DFT results

* KGaGeTe3 (Cmcm): r2SCAN+rVV10 unsigned quadrupole coupling constant (QCC) of Ga 20.3 MHz, maximum gallium nuclear quadrupole resonance (NQR) frequency 10.4 MHz, germanium electric field gradient (Vzz) 1.43 ×10²¹ V/m², quadrupole asymmetry parameter for germanium 0.39, unsigned quadrupole coupling constant (QCC) of Ge 6.80 MHz, maximum germanium nuclear quadrupole resonance (NQR) frequency 1.12 MHz